Compound & System & Functional & Remark & E − 0.5 E(perovskite CaTiO3) − 0.5 E(perovskite CaHfO3) [meV per formula unit] \\
\hline
(111)-oriented CaTiO3/CaHfO3 perovskite superlattice & 1:1 cation layers per repeat, no external stress & HSE06 on r2SCAN+rVV10 geometries & not checked against measurements & 58.4 \\